First-principles data

According to r²SCAN, TiCoS2 (space group Pnma) has a nearest-neighbour bond length d(Co–S) of 2.15 Å and a nearest-neighbour bond length d(Ti–S) of 2.39 Å.
At the r²SCAN level, Ag2Se (space group Cmcm) shows a nearest-neighbour bond length d(Ag–Se) of 2.52 Å.
At the r²SCAN level, BaCuSe2O8 (space group P-1) shows a nearest-neighbour bond length d(Se–O) of 1.63 Å, a nearest-neighbour bond length d(Cu–O) of 1.98 Å and a nearest-neighbour bond length d(Ba–O) of 2.90 Å.
According to r²SCAN, FeTa4Ge (space group P4/mcc) has a closest Fe–Fe contact distance of 2.51 Å, a closest Ge–Ge contact distance of 2.51 Å and a nearest-neighbour bond length d(Ta–Fe) of 2.59 Å.
According to r²SCAN, CoNbB3 (space group Cmcm) has a closest B–B contact distance of 1.78 Å, a nearest-neighbour bond length d(Co–B) of 1.99 Å and a nearest-neighbour bond length d(Nb–B) of 2.39 Å.
According to r2SCAN+U, Tl2VF6 (space group Immm) has a nearest-neighbour bond length d(V–F) of 1.84 Å and a nearest-neighbour bond length d(Tl–F) of 2.99 Å.
According to r²SCAN, GaAc2Si (space group P21/m) has a nearest-neighbour bond length d(Ga–Si) of 2.61 Å and a nearest-neighbour bond length d(Ac–Si) of 3.30 Å.
According to r²SCAN, YPmK2O4 (space group P2/m) has a nearest-neighbour bond length d(Y–O) of 2.31 Å, a nearest-neighbour bond length d(Pm–O) of 2.37 Å and a nearest-neighbour bond length d(K–O) of 2.78 Å.
At the r²SCAN level, Zn9Cu2Sc3 (space group Immm) shows a closest Zn–Zn contact distance of 2.46 Å, a nearest-neighbour bond length d(Cu–Zn) of 2.50 Å, a nearest-neighbour bond length d(Sc–Cu) of 2.77 Å and a nearest-neighbour bond length d(Sc–Zn) of 2.92 Å.
At the r²SCAN level, AlAu4Mg (space group C2/m) shows a nearest-neighbour bond length d(Au–Al) of 2.64 Å and a nearest-neighbour bond length d(Mg–Au) of 2.79 Å.
At the r²SCAN level, Al8Pd3Ca3 (space group C2/m) shows a nearest-neighbour bond length d(Pd–Al) of 2.54 Å and a nearest-neighbour bond length d(Ca–Al) of 2.98 Å.
According to r²SCAN, TlCa3 (space group Fm-3m) has a closest Ca–Ca contact distance of 3.49 Å and a nearest-neighbour bond length d(Ca–Tl) of 3.49 Å.